According to r²SCAN, Sc3Ru2PdGa3 [P-62m] has an energy of formation of -0.68 eV/atom.

At the r²SCAN+U level, SrRhPuO6 [P-31c] shows an energy of formation of -2.23 eV/atom.

At the r²SCAN level, Zr2InSb3 [P-4m2] shows an energy of formation of -0.58 eV/atom.

At the r²SCAN level, Ir2ZnSi [Cmcm] shows an energy of formation of -0.46 eV/atom.